Calculated properties

MACE-MPA-0 (machine-learned potential) predicts that Mo₄AlSe₈ (F4̄3m) has a heat of formation of -0.6 eV per atom.
LDA predicts that PtAg6CuAl8 (Pmmm) has a heat of formation of -0.2 eV per atom.
MS2 predicts that cubic CsPbBr₃ (remark: doubtful: it includes the strain energy of another functional's geometry) has a heat of formation of -1.4 eV per atom.
AM05 gives SiGe (Imm2) a heat of formation of 0.0 eV per atom.